Computed values

Compound & Case & Functional & Remark & Change in adsorption energy from the clean surface (positive if weaker) [eV] \\
\hline
AlH3(N(CH3)3) adsorbed on Al-terminated RuAl(100) precovered with 2.5 (EtCp) per nm² & cell cross-section 1.61 nm^2 & rev-vdW-DF2 & this method missed its lab check on clean surfaces; the layer rearranges into a higher form than its reference, and a lower one may exist; the search may have missed a lower arrangement of the layer; the clean surface's cell may differ in width & 0.66 \\
SiH₃N(CH₃)₂/N(CH₃)₂-covered tetragonal MoSi₂(112) (Si-terminated, 4.0 N(CH₃)₂/nm²) & cell cross-section 1.24 nm^2 & optB88-vdW//rev-vdW-DF2 & the same calculation in rev-vdW-DF2 missed its lab check on clean surfaces; it binds differently on the clean surface & 0.78 \\
WCl₅ on Si-terminated tetragonal WSi₂(112) with 5.6 preadsorbed I atoms per nm² & cell cross-section 1.24 nm^2 & optB88-vdW//rev-vdW-DF2 & the same calculation in rev-vdW-DF2 missed its lab check on clean surfaces; the surface itself rearranges; the layer rearranges into a higher form than its reference, and a lower one may exist; the layer has a lower arrangement that the search missed; may include a further rebuilding of the surface; it binds differently on the clean surface & 2.20 \\
Ru(CO)₂ adsorbed on Ru(0001) with a precoverage of 7.9 CO nm⁻² & cell cross-section 1.02 nm^2 & r2SCAN+rVV10//rev-vdW-DF2 & the same calculation in rev-vdW-DF2 missed its lab check on clean surfaces; an adsorbed state may be short-lived; a ligand is bound by another atom than usual & 1.25 \\
HCOOH* on Ir(111) bearing 2.5 pre-adsorbed N,N′-dimethylacetamidinate (Me-amd) ligands per nm² & 1.61 nm² cell, Me-amd: N,N'-dimethylacetamidinate & r2SCAN+rVV10//rev-vdW-DF2 & the same calculation in rev-vdW-DF2 missed its lab check on clean surfaces; the clean surface's cell may differ in width; it binds differently on the clean surface & 0.03 \\
AlH(CH3)2 adsorbed on Al/Ni-terminated NiAl(110) precovered with 1.2 iPr-dad per nm² & 1.64 nm² cell, iPr-dad: 1,4-diisopropyl-1,4-diazabutadiene & r2SCAN+rVV10//rev-vdW-DF2 & the same calculation in rev-vdW-DF2 missed its lab check on clean surfaces; the clean surface's cell may differ in width & -0.04 \\
AlH3(N(CH3)3) adsorbed on Al-terminated Al3Ti(110) precovered with 15.0 F per nm² & cell cross-section 1.4 nm^2 & rev-vdW-DF2 & this method missed its lab check on clean surfaces; the surface itself rearranges; the layer rearranges into a lower form than its reference; an adsorbed state may be short-lived; it may split as it lands; may include a further rebuilding of the surface; it binds differently on the clean surface & 0.64 \\
Si₃H₈/Mo₃Si(110) (Si termination, N(CH₃)₂ precoverage 3.7 nm⁻²) & cell cross-section 1.35 nm^2 & optB88-vdW//rev-vdW-DF2 & the same calculation in rev-vdW-DF2 missed its lab check on clean surfaces; the layer rearranges into a higher form than its reference, and a lower one may exist; an adsorbate has partly split; it may split as it lands; the search may have missed a lower arrangement of the layer & 0.47 \\
SiHCl₃ adsorbed on Ni/Si-terminated NiSi(111) precovered with 1.9 Me-amd per nm² & 1.54 nm² cell, Me-amd: N,N'-dimethylacetamidinate & r2SCAN+rVV10//rev-vdW-DF2 & the same calculation in rev-vdW-DF2 missed its lab check on clean surfaces; the clean surface's cell may differ in width & -0.21 \\
RhCl₃* on O-precovered Rh(111), 9.9 O nm⁻² & cell cross-section 1.01 nm^2 & optB88-vdW//rev-vdW-DF2 & the same calculation in rev-vdW-DF2 missed its lab check on clean surfaces; the layer rearranges into a higher form than its reference, and a lower one may exist; an adsorbed state may be short-lived; it may split as it lands; the search may have missed a lower arrangement of the layer & 2.40 \\
TaBr₅/Al₃Ta(110) (Al termination, CH₃CH(CH₂)CH₃ precoverage 3.6 nm⁻²) & cell cross-section 1.4 nm^2 & optB88-vdW//rev-vdW-DF2 & the same calculation in rev-vdW-DF2 missed its lab check on clean surfaces; it binds differently on the clean surface & 1.65 \\
SiHI₂ adsorbed at 2.9 PF₃ nm⁻² precoverage on the Ni-terminated δ-Ni₂Si(100) surface (axes b<a<c) & cell cross-section 1.05 nm^2 & rev-vdW-DF2 & this method missed its lab check on clean surfaces; the layer rearranges into a higher form than its reference, and a lower one may exist; an adsorbed state may be short-lived & 0.44 \\
SiH₃SiH₂/NbSi₂(101̄2) (Si termination, CH₃O precoverage 7.8 nm⁻²) & cell cross-section 1.53 nm^2 & RPBE//rev-vdW-DF2 & the same calculation in rev-vdW-DF2 missed its lab check on clean surfaces; the surface itself rearranges; an adsorbed state may be short-lived; the clean surface was searched harder than the layer & 2.44 \\
Si₃H₈ adsorbed on Si-terminated MnP-structured RhSi(011) (b < a < c) precovered with 12.6 Si nm⁻² & cell cross-section 1.58 nm^2 & rev-vdW-DF2 & this method missed its lab check on clean surfaces; an adsorbed state may be short-lived; it may split as it lands; the search may have missed a lower arrangement of the layer; it binds differently on the clean surface & 0.53 \\
Mo((CH3)3CN)2(N(CH3)2)2 adsorbed on Mo(321) precovered with 5.4 Si per nm² & cell cross-section 1.67 nm^2 & optB88-vdW//rev-vdW-DF2 & the same calculation in rev-vdW-DF2 missed its lab check on clean surfaces; an adsorbed state may be short-lived; the clean surface was searched harder than the layer & 1.74 \\
atomic H on CoSi₂(111), Si termination, precovered by 6.1 Si per nm² & cell cross-section 1.49 nm^2 & optB88-vdW//rev-vdW-DF2 & the same calculation in rev-vdW-DF2 missed its lab check on clean surfaces; the surface itself rearranges; the clean surface's cell may differ in width & -0.24 \\
Ru(chd)(CO)3 adsorbed on Ru/Si-terminated CsCl-type RuSi(110) precovered with 12.9 Si per nm² & 1.7 nm² cell, chd: 1,3-cyclohexadiene & rev-vdW-DF2 & this method missed its lab check on clean surfaces; the clean surface was searched harder than the layer; it binds differently on the clean surface & 1.12 \\
atomic H adsorbed on Co/Si-terminated CoSi(100) precovered with 0.6 iPr-dad per nm² & 1.56 nm² cell, iPr-dad: 1,4-diisopropyl-1,4-diazabutadiene & rev-vdW-DF2 & this method missed its lab check on clean surfaces; the clean surface's cell may differ in width & -0.16 \\
adsorbed Si₃H₈ on the Si-terminated (111) surface of C54-phase TiSi₂ at a N(CH₃)₂ precoverage of 3.7 nm⁻² & cell cross-section 1.36 nm^2 & optB88-vdW//rev-vdW-DF2 & the same calculation in rev-vdW-DF2 missed its lab check on clean surfaces; an adsorbed state may be short-lived; it may split as it lands; it binds differently on the clean surface & 0.12 \\